Computed values

- Co1 N2 O8 Sr2 in C2/m: GGA-PBEsol (remark: doubtful) formation energy from the elements -1.2 eV per atom
- Mo4TiSSe9 in P3m1: GGA-PBEsol (remark: doubtful: it includes the strain energy of another functional's geometry) formation energy from the elements -0.6 eV per atom